Within r2SCAN, Ag2CdO4 (P-1, #2) is found to have a magnetic moment per atom of 0.00 μB/atom. Within r2SCAN, LiAlSi2O6 (Aea2, #41) is found to have a magnetic moment per atom of 0.00 μB/atom.